Computed values

Formula; Case; Method; Ionization energy [eV]
chalcopyrite GaAlAs2; (102) surface plane; r2SCAN+rVV10; 5.42